Calculated properties

crystal & space group & method & result \\
\hline
ScPd & Cmcm & DFT (r2SCAN) & maximum ρλ over the transport axes 22.7 ×10⁻¹⁶ Ω m² \\
CsGaHfCl6 & P-31c & r2SCAN+rVV10 & ⟨q_Bader⟩(Cs) 0.90 e; ⟨q_Bader⟩(Ga) 0.78 e; ⟨q_Bader⟩(Hf) 2.50 e; ⟨q_Bader⟩(Cl) -0.70 e \\
Eu4Sb2O & I4/mmm & r2SCAN+rVV10 & electric field gradient V_zz at Sb -4.58 ×10²¹ V/m²; EFG asymmetry parameter η at the Sb site 0.00; absolute value of eQV_zz/h at the antimony nucleus 60.1 MHz; highest zero-field quadrupole resonance frequency of the Sb nuclei 18.0 MHz; electric field gradient V_zz at O 3.93 ×10²¹ V/m²; EFG asymmetry parameter η at the O site 0.00 \\
La10Ge3Sb3 & P-62m & DFT (r2SCAN) & site-resolved magnetic moment (Ge) -0.07 μ_B \\
Ca2Ir4Ge3Sb & P-4m2 & DFT (r2SCAN) & plasma frequency 3.67 eV; Fermi velocity v_F (rms) 4.54 ×10⁵ m/s; ρ_0 × λ 17.9 ×10⁻¹⁶ Ω m²; lowest plasma frequency ω_p 2.60 eV; maximum plasma frequency 4.10 eV; resistivity × MFP along the best axis 14.8 ×10⁻¹⁶ Ω m² \\
Cs3AsO3 & P2_13 & r2SCAN+rVV10 & Cs 5p electron count per atom (filled states) 5.9; barycentre of the filled part of the Cs 5p band referenced to the valence band edge E_v -8.15 eV; As 4s electron count per atom (filled states) 1.1; barycentre of the filled part of the As 4s band referenced to the valence band edge E_v -7.08 eV; As 4p electron count per atom (filled states) 1.9; barycentre of the filled part of the As 4p band referenced to the valence band edge E_v -3.32 eV \\
Tl2U2O7 & C2/m & DFT (r2SCAN) & ΔE_f -2.64 eV atom⁻¹ \\
wurtzite aluminum antimonide & - & r2SCAN+rVV10 & absolute value of eQV_zz/h at the antimony nucleus 19.3 MHz; highest zero-field quadrupole resonance frequency of the Sb nuclei 5.78 MHz \\
AgZn2AlTe4 & I-42m & r2SCAN+rVV10 shifted to the HSE06 gap & refractive index at 589 nm (E ⊥ c) 3.07; n (E ∥ c, λ = 589 nm) 3.12 \\
Ca2IrPt3Ga4 & P-4m2 & DFT (r2SCAN) & plasma frequency 4.24 eV; Fermi velocity v_F (rms) 6.09 ×10⁵ m/s; ρ_0 × λ 17.3 ×10⁻¹⁶ Ω m²; lowest plasma frequency ω_p 3.64 eV; maximum plasma frequency 4.51 eV; resistivity × MFP along the best axis 15.0 ×10⁻¹⁶ Ω m² \\
C20H6F8N6O6 & P-1 & r2SCAN+rVV10 & calculated minimum direct band gap 4.28 eV \\
heterogenite (cobalt oxyhydroxide) & R-3m & r2SCAN+U & electron effective mass for density of states calculations 4.5 m_e; effective density of states at the conduction band edge at 300 K 2.4e+20 cm^-3; energy offset of the second conduction band from the first 0.88 eV; hole effective mass 2.9 m_e; DOS effective mass m*_DOS (holes) 9.7 m_e; 300 K effective density of valence-band states N_V 7.6e+20 cm^-3 \\